Simulation summary

Compound	Space group	Functional	Remark	Formation energy [eV/atom]
LaAlSi2O7	C2	vdW-DF-cx	doubtful: it includes the strain energy of another functional's geometry	-3.1
Mg7Tb13Co4	R3m	PBE	-	-0.1
Ca2In2O5	C2/c	LDA	-	-2.5
Ag4Sn	Ccce	PBE	-	0.1